DFT results

## ZrTa2Fe3 in P4/mmm, NM calculation
r2SCAN+SOC results
D(E) averaged from about 0.4 eV below to about 0.4 eV above EF: 1.029 states/eV per atom

## ordered In0.5Ga1.5Sb1.5As3.5 in R3m
DFT (PBEsol) results
D(E) averaged from about 0.4 eV below to about 0.4 eV above EF: 0.287 states/eV per atom